{"compound": "NaFeO6Br", "space_group": "P312", "method": "evGW0@r2SCAN", "computed band gap [eV]": 1.8}
{"compound": "InGa6N5As2", "space_group": "R3m", "method": "optB86b-vdW", "computed band gap [eV]": 0.0}